{"compound": "Na2YLiI5Br", "space_group": "P1", "method": "PBEsol", "bulk elastic modulus [GPa]": 10}
{"compound": "ordered CdS0.25Se0.25Te0.5", "space_group": "R3m", "method": "HSE06", "volume [Å³ per atom]": 31}
{"compound": "MoPtNi2", "space_group": "Pmm2", "method": "BLYP", "density of states within about 0.2 eV of the Fermi energy [states/eV per atom]": 1.116, "⟨vF⟩ [10⁵ m/s]": 2.640}
{"compound": "LaYInAl", "space_group": "F-43m", "system": "at the lattice parameters of LaYInZn", "method": "r2SCAN", "mean nearest-neighbor separation [Å]": 3.274, "mean distance between the aluminum site and the 8 closest atoms [Å]": 3.274}